First-principles data

1. Ir-on-Ir(111) thermal ALD recipe with the pulse order Ir(C5H4C2H5)(CO)2 → H2O, doses: 10 Pa for 2 s then 100 Pa for 10 s, with 5 s purges: a mean-field microkinetic model on rev-vdW-DF2 (worse than guessing on published processes) (remark: this model missed its lab check; the precursor already loosens a ligand as it lands; the model has no sink for the precursor's carbon, so any that stays limits growth; self-limited growth, with solid C favoured) net Ir growth per cycle (300 °C) 6.4 atoms/nm²